Calculations on Ga on Si's site near the interface of Si3N4 on the polar faces of Al0.25Ga0.75N (4.0 Å into the amorphous Si3N4 from interface 1, the metal face, (0001), of Al0.25Ga0.75N against Si3N4, at a site bonded to 4 N) with HISS (remark: one site in one model; a metastable level in HSE06; the same calculation in HSE06 missed its lab check) yield an ε(0/-1) − E_VBM, Al0.25Ga0.75N of 1.24 eV.
Calculations on an Al vacancy near the interface of SiO2 on the polar faces of Al0.25Ga0.75N (5.8 Å into the Al0.25Ga0.75N from interface 1, the metal face, (0001), of Al0.25Ga0.75N against SiO2, at a site bonded to 4 N) with HISS (remark: one site in one model; the defect moves or rebonds away from this site; not converged with the cell's size; an unsure charge correction; the same calculation in HSE06 missed its lab check) yield an ε(+4/+3) − E_VBM, Al0.25Ga0.75N of 0.72 eV and an ε(+3/0) − E_VBM, Al0.25Ga0.75N of 1.46 eV.